{"formula": "cubic CdTe(110) covered by hexagonal CuS(0001)", "xc": "r2SCAN+rVV10 with HSE06 band edges", "remark": "this method failed a lab check: a barrier's change between two metals on one substrate", "ΦBn [eV]": 0.83, "ΦBp [eV]": 0.46}
{"formula": "Ba3Ru2IrO9", "sg": "R-3m", "xc": "r²SCAN", "zz component of the Ir electric-field-gradient tensor in its principal axis system [×10²¹ V/m²]": 20.4, "EFG asymmetry (Ir)": 0.00}
{"formula": "Ti4FeIr", "sg": "P4/mmm", "xc": "r²SCAN", "zz component of the Fe electric-field-gradient tensor in its principal axis system [×10²¹ V/m²]": -0.16, "zz component of the Ir electric-field-gradient tensor in its principal axis system [×10²¹ V/m²]": -6.30, "EFG asymmetry (Ir)": 0.00, "magnitude of e²qQ/h at the Ir site [MHz]": 124, "highest Ir NQR frequency [MHz]": 62.2}
{"formula": "TiCo3Ir2Al2", "sg": "P-4m2", "xc": "r2SCAN + spin-orbit coupling", "local orbital moment on Ti for spin quantisation along the c axis [Bohr magnetons]": -0.013, "local orbital moment on Ir for spin quantisation along the c axis [Bohr magnetons]": 0.020, "orbital contribution to the Ti magnetic moment with spins oriented along the a axis [Bohr magnetons]": -0.013}
{"formula": "Cs2TcICl5", "sg": "I4mm", "xc": "r2SCAN + spin-orbit coupling", "local orbital moment on Tc for spin quantisation along the c axis [Bohr magnetons]": -0.032, "orbital contribution to the Tc magnetic moment with spins oriented along the a axis [Bohr magnetons]": 0.019}
{"formula": "AGGS (AgGaGeS4)", "sg": "I-4", "xc": "r²SCAN", "polaronic hole mass [m_e]": 2.4}
{"formula": "MgFeGe", "sg": "P4/nmm", "xc": "r2SCAN + spin-orbit coupling", "magnetocrystalline anisotropy coefficient [MJ/m³]": -0.27, "magnetocrystalline anisotropy (MCA) [meV per magnetic atom]": -0.080}
{"formula": "K2MgMo2O8·2H2O", "sg": "P-1", "case": "at 300 K", "xc": "r²SCAN", "heat-capacity-weighted anharmonic linewidth-to-frequency ratio in percent": 3.9}